gas-phase dissociative ionization e⁻ + SnMeEt → SnEt + CH3⁺ + 2 e⁻ / PBE0-D3(BJ)//ωB97X-D3(BJ) (remark: not checked against measurements) / thermodynamic threshold (T = 0 K) 12.30 eV